At the PBEsol level, monoclinic V2TaTiO8 in P2/m (remark: doubtful: the cell and its end members may not have kept one structure) shows an energy of mixing from TiV3O8 and TiTa3O8 in the P2/m structure of -36.09 meV/atom.